{"formula": "Sr4Ag2O", "sg": "I4/mmm", "xc": "r2SCAN", "unscreened Drude plasma frequency ħω_p [eV]": 3.07, "minimum Drude plasma frequency over polarization directions [eV]": 1.87, "energy of the lowest-lying plasmon [eV]": 2.67, "spectral width of the transmission window above the plasmon [eV]": 0.05, "negative of the ratio of the real to the imaginary part of the permittivity at 633 nm": 0.94, "solar absorptance of an opaque sample [%]": 43}
{"formula": "TaRuPdPt", "sg": "Pmmm", "xc": "r2SCAN", "ΔHf [eV atom⁻¹]": -0.50}
{"formula": "Sb8Se9S3", "sg": "P-1", "xc": "r2SCAN+rVV10", "Sb 5s PDOS per atom integrated over occupied states": 1.9, "antimony 5s band centre (filled states only, valence band top at zero) [eV]": -8.28, "Sb 5p PDOS per atom integrated over occupied states": 2.5, "Se 4p PDOS per atom integrated over occupied states": 4.5, "selenium 4p band centre (filled states only, valence band top at zero) [eV]": -2.47, "S 3p PDOS per atom integrated over occupied states": 4.6}
{"formula": "Mg3Ga2Sn", "sg": "P4/mmm", "xc": "r2SCAN", "modulus of rigidity (G) [GPa]": 16.9, "Young's modulus [GPa]": 45.7, "Poisson's ratio": 0.35, "density ρ [g/cm^3]": 4.52, "inverse volume compressibility [GPa]": 52.0, "universal elastic anisotropy index": 0.28}